First-principles data

Calculations on CH3 adsorbed on Ir(211) with rev-vdW-DF2 yield a shortest C–Ir bond length between adsorbate and surface of 2.10 angstrom, a shortest H–Ir bond length between adsorbate and surface of 1.87 angstrom and a r_max(C–H), adsorbate-internal bonds of 1.19 angstrom.